Calculations on tetragonal SmCo2Ge2 [I4/mmm] (-2.4% (001) biaxial strain, out-of-plane dimension fixed) with MACE-MPA-0 (machine-learned potential) yield an energy relative to the unstrained cell of 16.25 meV/atom and a mean in-plane stress, positive in tension of -7.059 GPa.
Calculations on CdCl2-type nickelous chloride (under biaxial strain of -1.5% in the (0001) plane) with MACE-MPA-0+D3(BJ) (machine-learned potential) yield an energy relative to the unstrained cell of 4.138 meV/atom and a mean in-plane stress, positive in tension of -2.205 GPa.
Calculations on LiNbO3 [P21/c] (+1% uniaxial strain along [010]) with PBEsol yield an energy relative to the unstrained cell of 0.380 meV/atom and a uniaxial stress, positive in tension of 1.107 GPa.
Calculations on monoclinic ordered Hf0.25Ti0.75O2 [P2/m] (under biaxial strain of -1.5% in the (001) plane) with SevenNet-0 (machine-learned potential) yield an energy relative to the unstrained cell of 4.387 meV/atom and a mean in-plane stress, positive in tension of -4.188 GPa.
With SevenNet-0+D3(BJ) (machine-learned potential), we obtain for orthorhombic BC2N [Pmm2] (-2.25% (100) biaxial strain, out-of-plane dimension fixed) an energy relative to the unstrained cell of 18.28 meV/atom and a mean in-plane stress, positive in tension of -23.53 GPa.
With r2SCAN, we obtain for Ag3CuNi2Sn2 [Pm] (+2% uniaxial strain along [001], other dimensions held) an energy relative to the unstrained cell of 2.901 meV/atom and a uniaxial stress, positive in tension of 2.918 GPa.
Calculations on GeSi3O8 [P3] (+2% biaxial strain in the (10-10) plane) with PBE (remark: doubtful) yield an energy relative to the unstrained cell of 6.373 meV/atom.
With r2SCAN, we obtain for ZnCd5Te6 [P31m] (-1% biaxial strain in the (0001) plane) an energy relative to the unstrained cell of 1.980 meV/atom and a mean in-plane stress, positive in tension of -0.795 GPa.
Calculations on orthorhombic LaBCO (Ba2LaCu3O7) [Pmmm] (under biaxial strain of +1.5% in the (001) plane) with PBE yield an energy relative to the unstrained cell of 4.426 meV/atom and a mean in-plane stress, positive in tension of 3.343 GPa.
Calculations on tetragonal ZrSi5N8 [I-4] (+0.8% uniaxial strain parallel to [100]) with GFN1-xTB (tight binding) yield an energy relative to the unstrained cell of 0.218 meV/atom and a uniaxial stress, positive in tension of 0.791 GPa.
With PET-MAD-S 1.6 (machine-learned potential), we obtain for a two-dimensional (2D) nanosheet of Sn3Ge5S4Se4 (both in-plane lattice constants changed by +1%) (remark: doubtful: it relaxed to a cell whose proportions differ from the given one's by over 8%) an energy relative to the unstrained cell of 1.139 meV/atom and a mean in-plane stress, positive in tension of 0.803 N/m.
Calculations on hexagonal ordered W0.75Mo0.25S2 [P-6m2] (+1% uniaxial strain parallel to [1-100]) with CHGNet 0.3.0+D3(BJ) (machine-learned potential) yield an energy relative to the unstrained cell of 0.648 meV/atom and a uniaxial stress, positive in tension of 1.194 GPa.
With r2SCAN, we obtain for orthorhombic ordered W0.5Mo0.5 [Cmme] (under biaxial strain of +1% in the (100) plane) (remark: doubtful) an energy relative to the unstrained cell of 4.887 meV/atom.
With PET-MAD-S 1.6 (machine-learned potential), we obtain for tetragonal W2TiGeSi5 [I4mm] (under biaxial strain of +2% in the (001) plane) an energy relative to the unstrained cell of 12.63 meV/atom and a mean in-plane stress, positive in tension of 7.059 GPa.
Calculations on orthorhombic Ti2S3O [Amm2] (-0.8% uniaxial strain parallel to [010]) with PET-OMat-S (machine-learned potential) yield an energy relative to the unstrained cell of 0.625 meV/atom and a uniaxial stress, positive in tension of -1.524 GPa.
With MACE-MPA-0 (machine-learned potential), we obtain for EuTiO3 [I4/mcm] (-1.2% biaxial strain in the (001) plane) an energy relative to the unstrained cell of 3.327 meV/atom and a mean in-plane stress, positive in tension of -3.708 GPa.
With PET-OMAD-S (machine-learned potential), we obtain for Pb4SSeTe2 [Pmm2] (-1.6% biaxial strain in the (010) plane) an energy relative to the unstrained cell of 6.866 meV/atom and a mean in-plane stress, positive in tension of -2.366 GPa.
Calculations on α-ditin pyrophosphate [P21/c] (+3% (001) biaxial strain, out-of-plane dimension fixed) with PBEsol yield an energy relative to the unstrained cell of 5.251 meV/atom and a mean in-plane stress, positive in tension of 2.075 GPa.
With r2SCAN, we obtain for Ga6AlSb7 [Imm2] (+1% biaxial strain in the (001) plane) an energy relative to the unstrained cell of 1.540 meV/atom and a mean in-plane stress, positive in tension of 0.887 GPa.
Calculations on triclinic CdZnNbVO7 [P1] (under biaxial strain of -2% in the (001) plane) with CHGNet 0.3.0 (machine-learned potential) yield an energy relative to the unstrained cell of 4.023 meV/atom and a mean in-plane stress, positive in tension of -2.140 GPa.
With MACE-MPA-0 (machine-learned potential), we obtain for orthorhombic MnCoPdNi [Pmm2] (under biaxial strain of +1.5% in the (001) plane) an energy relative to the unstrained cell of 5.897 meV/atom and a mean in-plane stress, positive in tension of 4.800 GPa.
With SevenNet-0 (machine-learned potential), we obtain for orthorhombic ordered Hf0.5Ti0.5Si2 [Amm2] (+2% axial strain along [001] at fixed cross-section) an energy relative to the unstrained cell of 2.686 meV/atom and a uniaxial stress, positive in tension of 2.777 GPa.
With PET-MAD-S 1.6 (machine-learned potential), we obtain for trigonal GaAl2PAs2 [P3m1] (-0.75% uniaxial strain parallel to [0001]) an energy relative to the unstrained cell of 0.550 meV/atom and a uniaxial stress, positive in tension of -1.032 GPa.
Calculations on rhombohedral ordered CdS0.6Se0.4 [R3m] (+1.5% axial strain along [0001] at fixed cross-section) with Stillinger-Weber (force field) yield an energy relative to the unstrained cell of 2.048 meV/atom and a uniaxial stress, positive in tension of 1.658 GPa.